Calculated properties

[ωB97X-D3(BJ)] gas-phase abstraction Ru(acac)2(CO)2 + OH → Ru(CH3C(O)CHC(CH2)O)(acac)(CO)2 + H2O, acac: acetylacetonate: distance between the C and H atoms of the reacting bond in the first reactant = 1.10 Å, BO_Mayer(C–H) of the reacting bond in reactant 1 = 0.96, Hirshfeld stockholder charge of the first reactant's ruthenium atom = 0.45 e, Hirshfeld atomic charge of the carbon at the reaction centre in the first reactant = -0.11 e
[ωB97X-D3(BJ)] abstraction TS for Hf(CH3O)4(g) + CH3(g) → Hf(CH3O)3(HCHO)(g) + CH4(g), on the doublet potential energy surface: C···H separation in the bond undergoing cleavage = 1.29 Å, Mayer bond index of the breaking C···H bond = 0.60, forming C–H bond length = 1.42 Å, Mayer bond index for the forming C-H bond = 0.46
[ωB97X-D3(BJ)] the transition state of the gas-phase abstraction Sc(MeCp)3 + OH → Sc(cyclo[C(CH2)CHCHCHCH])(MeCp)2 + H2O, doublet path: C···H separation in the bond undergoing cleavage = 1.42 Å, Mayer bond index of the breaking C···H bond = 0.52, forming O–H bond length = 1.23 Å, Mayer bond index for the forming O-H bond = 0.41
[ωB97X-D3(BJ)] product complex of the gas-phase abstraction Rh(C2H4)2(acac) + O → Rh(CH3C(O)CHC(CH2)O)(C2H4)2 + OH, triplet; acac: acetylacetonate: scissile C–H bond distance = 3.81 Å, Mayer bond order of the reaction's scissile C–H bond = 0.00, O-H internuclear distance for the bond formed in going from reactants to products = 0.97 Å, Mayer bond order of the new O–H bond made by the reaction = 0.96
[ωB97X-D3(BJ)] transition state of the gas-phase abstraction Rh(C2H4)2(acac) + Br → Rh(CH3C(O)CHC(CH2)O)(C2H4)2 + HBr, doublet path; acac: acetylacetonate: C···H separation in the bond undergoing cleavage = 1.51 Å, Mayer bond index of the breaking C···H bond = 0.33, forming Br–H bond length = 1.55 Å, Mayer bond index for the forming Br-H bond = 0.70
[ωB97X-D3(BJ)] the transition state of the gas-phase abstraction Al(C2H5)3 + F → Al(CH3CH)(C2H5)2 + HF, doublet path: C···H separation in the bond undergoing cleavage = 3.07 Å, Mayer bond index of the breaking C···H bond = 0.00, forming F–H bond length = 0.94 Å, Mayer bond index for the forming F-H bond = 0.91
[ωB97X-D3(BJ)] abstraction TS for SiH3N(CH3)2(g) + CF3(g) → SiH3N(CH2)(CH3)(g) + CHF3(g), on the doublet potential energy surface: C···H separation in the bond undergoing cleavage = 1.25 Å, Mayer bond index of the breaking C···H bond = 0.69, forming C–H bond length = 1.53 Å, Mayer bond index for the forming C-H bond = 0.34
[ωB97X-D3(BJ)] gas-phase abstraction reaction between Al(N(CH3)2)3 and hydrogen atoms producing Al(CH3NCH2)(N(CH3)2)2 plus H2: distance between the C and H atoms of the reacting bond in the first reactant = 1.11 Å, BO_Mayer(C–H) of the reacting bond in reactant 1 = 0.95, Hirshfeld stockholder charge of the first reactant's aluminum atom = 0.58 e, Hirshfeld atomic charge of the carbon at the reaction centre in the first reactant = -0.07 e
[ωB97X-D3(BJ)] abstraction TS for SiCl(CH3)3(g) + CH3(g) → SiCl(CH2)(CH3)2(g) + CH4(g), on the doublet potential energy surface: C···H separation in the bond undergoing cleavage = 1.32 Å, Mayer bond index of the breaking C···H bond = 0.51, forming C–H bond length = 1.37 Å, Mayer bond index for the forming C-H bond = 0.52
[ωB97X-D3(BJ)] transition state for the gas-phase abstraction reaction Sn(CH3)4 + Cl → Sn(CH2)(CH3)3 + HCl, on the doublet potential energy surface: C···H separation in the bond undergoing cleavage = 1.40 Å, Mayer bond index of the breaking C···H bond = 0.41, forming Cl–H bond length = 1.47 Å, Mayer bond index for the forming Cl-H bond = 0.61
[ωB97X-D3(BJ)] pre-reaction complex for the gas-phase abstraction reaction In(CH3)3 + Br → In(CH2)(CH3)2 + HBr, S = 1/2: scissile C–H bond distance = 1.09 Å, Mayer bond order of the reaction's scissile C–H bond = 0.96, Br-H internuclear distance for the bond formed in going from reactants to products = 3.49 Å, Mayer bond order of the new Br–H bond made by the reaction = 0.00
[ωB97X-D3(BJ)] bimolecular gas-phase abstraction step O + B(CH3)3 → B(CH2)(CH3)2 + OH: distance between the C and H atoms of the reacting bond in the first reactant = 1.11 Å, BO_Mayer(C–H) of the reacting bond in reactant 1 = 0.91, Hirshfeld atomic charge of the carbon at the reaction centre in the first reactant = -0.22 e
[ωB97X-V] the product complex of the gas-phase abstraction Ni(acac)2 + NH2 → Ni(CH3C(O)CHC(CH2)O)(acac) + NH3, quartet; acac: acetylacetonate: scissile C–H bond distance = 5.76 Å, Mayer bond order of the reaction's scissile C–H bond = 0.00, N-H internuclear distance for the bond formed in going from reactants to products = 1.02 Å, Mayer bond order of the new N–H bond made by the reaction = 0.97
[ωB97X-D3(BJ)] reactant complex of the gas-phase abstraction Sc(Me-amd)Cp2 + OH → Sc(CH3NC(CH2)NCH3)Cp2 + H2O, doublet; Me-amd: N,N'-dimethylacetamidinate: scissile C–H bond distance = 1.10 Å, Mayer bond order of the reaction's scissile C–H bond = 0.94, O-H internuclear distance for the bond formed in going from reactants to products = 2.69 Å, Mayer bond order of the new O–H bond made by the reaction = 0.00
[ωB97X-D3(BJ)] gas-phase transition state leading from MoBr4 and CH4 to the oxidative-addition product MoH(CH3)Br4, reaction path with 2S+1 = 1: C···H separation in the bond undergoing cleavage = 1.74 Å, Mayer bond index of the breaking C···H bond = 0.12, forming Mo–C bond length = 2.19 Å, Mayer bond index for the forming Mo-C bond = 0.95, forming Mo–H bond length = 1.61 Å, Mayer bond index for the forming Mo-H bond = 0.77
[ωB97X-D3(BJ)] the gas-phase abstraction Ir(MeCp)(chd) + F → Ir(cyclo[CH2CHCHCHCHCH])(MeCp) + HF, chd: 1,3-cyclohexadiene: distance between the C and H atoms of the reacting bond in the first reactant = 1.11 Å, BO_Mayer(C–H) of the reacting bond in reactant 1 = 0.93, Hirshfeld stockholder charge of the first reactant's iridium atom = 0.15 e, Hirshfeld atomic charge of the carbon at the reaction centre in the first reactant = -0.08 e
[ωB97X-D3(BJ)] reactant complex of the gas-phase abstraction Ni(tmeda)Cl2 + NH2 → Ni(CH3N(CH3)CH2CHN(CH3)CH3)Cl2 + NH3, doublet; tmeda: tetramethylethylenediamine (remark: spin-contaminated): scissile C–H bond distance = 1.10 Å, Mayer bond order of the reaction's scissile C–H bond = 0.92, N-H internuclear distance for the bond formed in going from reactants to products = 2.97 Å, Mayer bond order of the new N–H bond made by the reaction = 0.00
[ωB97X-D3(BJ)] the reactant complex of the gas-phase abstraction Ru(MeCp)2 + H → Ru(cyclo[C(CH2)CHCHCHCH])(MeCp) + H2, doublet: scissile C–H bond distance = 1.10 Å, Mayer bond order of the reaction's scissile C–H bond = 0.96, H–H distance (bond formed in the reaction) = 5.48 Å, H–H Mayer bond order (bond formed in the reaction) = 0.00
[ωB97X-D3(BJ)] transition state of the gas-phase abstraction Ni(EtCp)2 + CH3 → Ni(cyclo[C(CH2CH2)CHCHCHCH])(EtCp) + CH4, on the doublet potential energy surface (remark: spin-contaminated): C···H separation in the bond undergoing cleavage = 1.32 Å, Mayer bond index of the breaking C···H bond = 0.53, forming C–H bond length = 1.37 Å, Mayer bond index for the forming C-H bond = 0.53
[ωB97X-D3(BJ)] abstraction reaction Si(CH3)4 + CH3 → Si(CH2)(CH3)3 + CH4 in the gas phase: distance between the C and H atoms of the reacting bond in the first reactant = 1.10 Å, BO_Mayer(C–H) of the reacting bond in reactant 1 = 0.93, Hirshfeld atomic charge of the carbon at the reaction centre in the first reactant = -0.24 e
[ωB97X-D3(BJ)] gas-phase abstraction Pt(CH3)3Cp + Cl → Pt(CH2)(CH3)2Cp + HCl: distance between the C and H atoms of the reacting bond in the first reactant = 1.10 Å, BO_Mayer(C–H) of the reacting bond in reactant 1 = 0.94, Hirshfeld stockholder charge of the first reactant's platinum atom = 0.49 e, Hirshfeld atomic charge of the carbon at the reaction centre in the first reactant = -0.22 e
[ωB97X-D3(BJ)] transition state for the gas-phase abstraction reaction Zn(CH3)2 + Cl → Zn(CH2)(CH3) + HCl, on the doublet potential energy surface: C···H separation in the bond undergoing cleavage = 1.37 Å, Mayer bond index of the breaking C···H bond = 0.43, forming Cl–H bond length = 1.49 Å, Mayer bond index for the forming Cl-H bond = 0.58
[ωB97X-D3(BJ)] transition state of the gas-phase abstraction Ru(cymene)(tmm) + F → Ru(cyclo[C(CH(CH3)2)CHCHC(CH2)CHCH])(tmm) + HF, doublet path; cymene: p-cymene, tmm: trimethylenemethane: C···H separation in the bond undergoing cleavage = 1.36 Å, Mayer bond index of the breaking C···H bond = 0.53, forming F–H bond length = 1.18 Å, Mayer bond index for the forming F-H bond = 0.42
[ωB97X-D3(BJ)] reactant complex of the gas-phase abstraction Pt(acac)2 + CH3 → Pt(CH3C(O)CHC(CH2)O)(acac) + CH4, doublet; acac: acetylacetonate: scissile C–H bond distance = 1.10 Å, Mayer bond order of the reaction's scissile C–H bond = 0.95, C-H internuclear distance for the bond formed in going from reactants to products = 3.60 Å, Mayer bond order of the new C–H bond made by the reaction = 0.00